Computed values

## C7H6BrNO (P212121)
r2SCAN with spin–orbit coupling results
valence-band spin-splitting energy: 3 meV
conduction-band spin splitting Δc: 0.00 meV

## Y₆Rh₅Au (Cmmm, orthorhombic)
DFT (r2SCAN) results
ε2 at 3 eV excluding the intraband (Drude) term: 9.6
ε2 at 5 eV excluding the intraband (Drude) term: 8.0

## Al2Se5 (C2/m)
r2SCAN+rVV10 results
stiffness coefficient c46: -0.6 GPa

## Ca₂LaAu₃ (Cmmm, orthorhombic)
DFT (r2SCAN) results
spectral position of the reflectivity minimum: 440 nm
minimum reflectance of the dip: 20 %

## platinum(IV) sulfate (C2/m, monoclinic)
r2SCAN+rVV10 results
stiffness coefficient c11: 24.2 GPa
stiffness coefficient c12: 14.8 GPa
stiffness coefficient c13: 11.9 GPa
stiffness coefficient c22: 20.1 GPa
stiffness coefficient c23: 18.2 GPa
stiffness coefficient c33: 127 GPa

## La₂Zn₆Ge₃ (P6̄2m, hexagonal)
DFT (r2SCAN) results
ε2 at 3 eV excluding the intraband (Drude) term: 21
ε2 at 5 eV excluding the intraband (Drude) term: 8.8

## C₁₀H₁₈O₆Zn (P2₁/c, monoclinic)
r2SCAN+rVV10 shifted to the HSE06 gap results
refractive index at 589 nm in a direction 24° from the a axis: 1.67
RI at 589 nm (39° from the c axis): 1.72
refractive index along the b axis at 589 nm: 1.73

## Ca3Ir4Al7 (C2/m)
DFT (r2SCAN) results
formation energy per atom: -0.71 eV per atom